Simulation summary

HSE06 hybrid DFT run on MgGa2GeN4 [I-42m], S substituting for N, 12.5% S (remark: doubtful: the cells may differ in a second way, such as a distortion that only some of them made, so their differences needn't come from the stated change) finished: calculated maximum bandgap in the neighbourhood of the Fermi energy = 2.351 eV
rVV10+SOC run on neptunyl difluoride (NpO2F2) [R-3m, No. 166], 2D slab, 1 layer finished: magnetic moment = 0.16 Bohr magnetons per atom